First-principles data

HSE06 predicts that the complex formed by Be substituting for Ga and an As antisite on the Ga site in GaAs (charge 0, spin 1/2, about Cs symmetry, nucleus: As with 1 Be at 2.29 Å, 2 Ga at 2.47 Å and 1 As at 2.54 Å, 4.31 Å from the atom with the most spin) (remark: the isotropic part lacks core polarization; in a test radical the isotropic part was over 25% off the all-electron value) has an isotropic ⁷⁵As hyperfine coupling a of 95.8 MHz and an axial ⁷⁵As hyperfine coupling b (A∥ = a + 2b) of 62.9 MHz.